Computed values

| compound | symmetry | case | theory | remark | result |
|---|---|---|---|---|---|
| Pb2Si5Ge3O18 | Pm | - | r2SCAN | - | formation energy -2.37 eV/atom |
| MoW | Amm2 | neutral antisite Mo on the W sublattice (Mo_W) (site 3 of 3), 36-atom cell, Mo-rich | TM | doubtful: it includes the strain energy of another functional's geometry | formation energy -0.01 eV |
| NiPt₆Co₂ | Fmmm | - | r²SCAN+rVV10 | - | density of states within about 0.2 eV of the Fermi level 0.716 states/eV per atom; spin polarisation near the Fermi level -51.35 %; largest spin moment on one atom 2.263 μB |
| Rh4Ni2In2BC | I4/mmm | - | LDA | - | density of states within about 0.4 eV of the Fermi level 0.441 states/eV per atom |